amorphous InGaZnO4 of low density (4.75 g/cm³), Ga atom (with a share of the trapped electrons; neighbours O at 1.89, 1.90 and 2.03 Å; nearest metal In at 2.71 Å; 2.91 Å from the defect) at an O vacancy holding one H (charge -1; as H on metal; the missing O was bonded to 2 Ga and 1 Zn; nearest metals Zn at 1.7 Å, Ga at 1.7 Å, Ga at 2.9 Å, Ga at 3.5 Å and In at 3.8 Å) / r2SCAN meta-GGA (remark: such values missed their lab check; a learned potential made the glass; metals trap two of the electrons, and in HSE06 such forms are almost never as stable as charge +1; the sign means little, as η is near 1) / ⁷¹Ga QCC (C_Q): 17.8 MHz / quadrupolar asymmetry parameter η$_{Q}$: 0.89